According to DFT-PBEsol, W2Mo2RuRhCo10 (space group Imm2) has a density of electronic states g(E) within roughly 0.4 eV on either side of the Fermi level of 0.878 states/eV per atom, a spin polarisation of the electronic states near the Fermi level of -1.52 %, a largest local magnetic moment (spin contribution) of 0.390 μ_B and an enthalpy of mixing ΔH_mix from the Amm2 end members WMoRhCo5 and WMoRuCo5 of 0.472 meV/atom.
According to r2SCAN+rVV10+SOC, MAX-phase Ti2GaN has a density of electronic states g(E) within roughly 0.4 eV on either side of the Fermi level of 0.407 states/eV per atom.
According to r2SCAN+rVV10, a neutral C vacancy in V2CGe (space group R3m) (28-atom cell) has a density of electronic states g(E) within roughly 0.4 eV on either side of the Fermi level of 0.600 states/eV per atom.
At the r2SCAN+D3(BJ)-ATM level, neutral antisite aluminum on the gallium sublattice in rhombohedral YPt4GaAl2 (space group R-3m) (32-atom supercell) shows a density of electronic states g(E) within roughly 0.4 eV on either side of the Fermi level of 0.235 states/eV per atom.
At the DFT-HSE06 level, Ta3Mn (space group Pm-3n) shows a density of electronic states g(E) within roughly 0.4 eV on either side of the Fermi level of 0.799 states/eV per atom.
At the DFT-HSE06 level, trigonal Mg2MnPd3 (space group P-3m1) (remark: not the ground state) shows a density of electronic states g(E) within roughly 0.4 eV on either side of the Fermi level of 0.339 states/eV per atom, a spin polarisation of the electronic states near the Fermi level of -10.81 % and a largest local magnetic moment (spin contribution) of 4.451 μ_B.
At the DFT-HSE06 level, orthorhombic ScZr2P (space group Cmcm) shows a density of electronic states g(E) within roughly 0.4 eV on either side of the Fermi level of 0.630 states/eV per atom.
According to DFT-r2SCAN, hexagonal Mn (space group P6_3/mmc) has a density of electronic states g(E) within roughly 0.4 eV on either side of the Fermi level of 1.280 states/eV per atom.
According to DFT-PBEsol, a neutral Ti vacancy in Ti2TaZn6 (space group P6/mmm) (27-atom cell) has a density of electronic states g(E) within roughly 0.4 eV on either side of the Fermi level of 0.677 states/eV per atom.
According to optB88-vdW, tetragonal Mo8CP3 (space group P422) has a density of electronic states g(E) within roughly 0.4 eV on either side of the Fermi level of 0.722 states/eV per atom.
According to DFT-r2SCAN, a tantalum dopant on a scandium site in tetragonal Y2ScAg (space group P4/mmm) (1 in every 8 substituted) has a density of electronic states g(E) within roughly 0.4 eV on either side of the Fermi level of 1.255 states/eV per atom.
According to optB86b-vdW, FeAl3Si2 (space group Pbcn) has a density of electronic states g(E) within roughly 0.4 eV on either side of the Fermi level of 0.259 states/eV per atom.